| formula | symmetry | case | theory | remark | result |
|---|---|---|---|---|---|
| monoclinic Ga1 In1 O4 Zn1 | P2/m | O self-interstitial (O_i), Ga and Zn ordered in rows, charge -1, spin 1/2, about Cs symmetry, nucleus: Ga with 5 O at 1.90 to 1.94 Å, 1.92 Å from the atom with the most spin | r2SCAN on HSE06 geometries | this charge is never the stable one; the state is in doubt | ⁶⁹Ga quadrupolar coupling constant CQ 15.8 MHz; integrated spin magnetization in the atom's Voronoi volume -0.002 electrons |
| wurtzite Zn0.67Mg0.33O with uncompensated vacancies on 6.25% of the O sites | - | stress-free, one quasi-random Zn32Mg16O45 cell | DFT (LDA) | not checked against measurements | √(C33^D/ρ) 6.45 km/s |
| free-standing HfO2 slab (parent phase: cubic Fm-3m, orientation: (111), cation layers: 5) | - | 44 Å² surface cell, 4 H2O added to each of the top and bottom faces | r2SCAN+rVV10 | not checked against measurements; the film left that phase as it relaxed, and what it became depends on the search; some molecules are loosely bound and turn easily; sensitive to the arrangement of H | interlayer spacing between cation layers 1 and 2 (numbered from the surface with the higher vacuum level) 3.110 Å; interlayer spacing between cation layers 2 and 3 (numbered from the surface with the higher vacuum level) 3.126 Å; interlayer spacing between cation layers 3 and 4 (numbered from the surface with the higher vacuum level) 3.127 Å; interlayer spacing between cation layers 4 and 5 (numbered from the surface with the higher vacuum level) 3.109 Å |
| Sc5Sn3 | P63/mcm | r2SCAN structure | DFT-HSE06 | - | Sharvin conductance per unit area through the (0001) plane 0.220 ×10¹⁵ S/m²; Sharvin conductance per unit area through the (10-10) plane 0.188 ×10¹⁵ S/m²; Sharvin conductance per unit area through the (11-20) plane 0.187 ×10¹⁵ S/m²; Sharvin conductance per unit area through the (10-11) plane 0.212 ×10¹⁵ S/m² |
| gas-phase reaction AlCl2(OEt) → AlHCl2 + MeCHO | - | - | transition-state theory on PBE0-D3(BJ) | not checked against measurements; the saddle lies below the separated products | log10(k∞/s⁻¹) at 200 °C -3.0; log10(k∞/s⁻¹) at 300 °C 0.1; log10(k∞/s⁻¹) at 400 °C 2.0 |
| densified form of amorphous SiO2 | - | reaction Si-O + HF → Si-F + H-O of one molecule with one Si-O bond, for one 1.65 Å Si–O bond chosen for its low-energy transition state, attacked Si coordinated by 4 O, leaving O by 2 Si, Si–O–Si angle 124° | transition-state theory on r2SCAN+rVV10 | not checked against measurements; the glass is a bond-switching model; no tunnelling or back reaction | base-10 logarithm of the ZPE-inclusive rate prefactor in s⁻¹ at 25 °C 14.0; log10 of the first-order rate constant in s⁻¹ at 400 °C for a molecule adjacent to the bond 10.5; log10 of the rate in s⁻¹, normalized per bond, at the equilibrium gas loading for 1 bar and 400 °C 3.1; base-10 logarithm of the ZPE-inclusive rate prefactor in s⁻¹ at 400 °C 13.5; log10 of the first-order rate constant in s⁻¹ at 900 °C for a molecule adjacent to the bond 11.7; log10 of the rate in s⁻¹, normalized per bond, at the equilibrium gas loading for 1 bar and 900 °C 4.1 |
| cyclo[C(CHCH2)CHCHCHCHCH] adsorbed on Mo(110) | - | - | rev-vdW-DF2 | - | d_min(C–Mo), adsorbate C to surface Mo 2.18 Å; maximum C-C bond length within the adsorbate 1.48 Å |
| (111) face of bare copper | - | ordered monolayer of the sulfonic acid C18H38O3S (R-SO3H → RSO3* + ½ H2, R = octadecyl), 1-molecule cell, 4.55 molecules/nm² | rev-vdW-DF2 | this kind of calculation missed its lab check | SAM thickness (uncoated surface's top atom to molecules' top atom, H atoms excluded) 20.9 Å |
| amorphous In-Ga-Zn oxide (In:Ga:Zn = 1:3:6) | - | Ga atom (bonded to 4 O; 3.18 Å from the defect) at interstitial H (charge -1; as a hydroxyl; nearest metals Zn at 2.5 Å, Zn at 2.5 Å, Zn at 2.6 Å, Zn at 2.8 Å and Zn at 3.0 Å) | HSE06 on r2SCAN geometries | such values missed their lab check; a learned potential made the glass; it may ionize in a larger cell; metals trap two of the electrons, and in HSE06 such forms are almost never as stable as charge +1 | C_Q (e²qQ/h) of ⁷¹Ga 13.1 MHz |
| Al-Sb bond breaking by H3PO4(aq) in AlSb modeled as an Al(OH)2(H2O)-SbH2 cluster | - | 3 additional explicit water molecules, 1 M etchant, pathway in which the metal first binds the incoming group | r2SCAN-D4/SMD//B3LYP-D4 | this method missed its lab check; the metal has fewer neighbors than in many solids, so may react far more easily than its film; the metal may hold too few waters; ωB97M-V's barriers on metals are below measured ones | ΔG‡(25 °C, largest rise from reactants or any earlier minimum) 37.9 kJ/mol; log₁₀(k_TST/s⁻¹) per bond (25 °C, [etchant] = 1 M) 6.1 |
| H-passivated Si(100)-2×1 surface made up of H–Si–Si–H dimers | - | band of the wag of CH2 bonded to two C (one mode per cell) at the reacting site after the step Si-H* + Si(nPr)Cl3 → Si-Si(nPr)Cl2* + HCl, 1.2 nm² surface cell | r2SCAN+rVV10 | not checked against measurements; this method's intensities are noisy on Si and Ge, and weak ones by twofold or more; the product may have lower forms | out-of-plane IR intensity per cell 0.3 km/mol |
| alpha-Al2O3 | R-3c | defect pair of Ge on the Al site and a vacancy on the O sublattice (Ge_Al–V_O), ground-state structure at each charge state q | DFT-HSE06 | the supercell may bias an open shell's anisotropy; it may have changed its form; not checked against measurements | thermodynamic transition level ε(0/-1) relative to the valence band maximum under -2% biaxial strain in the (001) plane 6.028 eV |
| Pca2_1 HfO2:(Gd,Ce) with 12.5% Gd and 6.25% Ce on the cation sublattice and 3.12% charge-compensating V_O on the O sublattice | - | zero external stress, random alloy modelled by one Hf26Gd4Ce2O62 SQS | r2SCAN+rVV10 | the polar phase is strongly distorted | mean static dielectric constant at fixed strain 25.2; static dielectric constant along the long a axis at fixed strain 21.1; static dielectric constant along b at fixed strain 26.3; clamped static relative permittivity along the polar axis c 28.0 |
| Ir | Fm-3m | in biaxial tension in (100), equal strains in the plane, free along its normal | DFT-r2SCAN | not checked against measurements; in r2SCAN an instability sets in before the peak | biaxial σ_ideal (true stress, first peak) 39.5 GPa; engineering strain at the ideal biaxial strength 11.2 %; ideal strength normalized by the biaxial modulus 0.057 |
| reaction PO2(OH)(g) → PO2(g) + OH(g) | - | - | B2GP-PLYP-D3(BJ)//ωB97X-D3(BJ) | not checked against measurements | BDE at 0 K 4.44 eV |
| bare ruthenium(0001) | - | reaction HfCl4 → HfCl3* + Cl* at a full inhibitor layer of butanethiol (bound by BuSH → C4H9S* + ½ H2; 5.7 per nm²), less one molecule per cell,, A = 1.57 nm², P = 10 Pa | transition-state theory on rev-vdW-DF2//r2SCAN+rVV10 | not checked against measurements; from a constrained structure, not a true saddle; the product can fall back, so it assumes a further step that takes 1 s; the top may be a constrained point on the way into the layer; with estimated vibrations | base-10 logarithm of the per-site net rate in s⁻¹ at 150 °C, assuming no competing reactions -6.3; base-10 logarithm of the per-site net rate in s⁻¹ at 250 °C, assuming no competing reactions -6.5; base-10 logarithm of the per-site net rate in s⁻¹ at 350 °C, assuming no competing reactions -7.5 |